Simulation summary

- gas-phase reaction of ScBr3 with HN(CH3)2 to form Sc(N(CH3)2)Br2 by proton transfer and HBr elimination: ωB97X-D3(BJ) bond length r(Sc–Br) (reactant 1, reacting bond) 2.41 Å, Mayer bond order (MBO) of the reactive Sc–Br bond in the first reactant 1.12, Hirshfeld stockholder charge of the first reactant's scandium atom 0.59 e, length of the hydrogen–nitrogen bond that reacts in the second reactant 1.01 Å, Mayer bond order of the second reactant's reacting hydrogen–nitrogen bond 0.98
- gas-phase Sc(CH3)Br2···Al(CH3)3 adduct formed prior to ligand exchange to Sc(CH3)2Br and Al(CH3)2Br, spin multiplicity 1: ωB97X-D3(BJ) length of the Sc–Br bond that is cleaved in the reaction 2.44 Å, Mayer bond index of the Sc-Br bond that the reaction cleaves 1.09, length of the Al–C bond that is cleaved in the reaction 2.12 Å, Mayer bond index of the Al-C bond that the reaction cleaves 0.55, Sc–C distance (bond formed in the reaction) 2.22 Å, Mayer bond order of the Sc–C bond formed in the reaction 0.68